crystal; symmetry; theory; mean atomic volume [Å³/atom]
Y₂Se₂Te; P3̄m1; r2SCAN; 29
Ga₃PAsN; Imm2; PBEsol; 18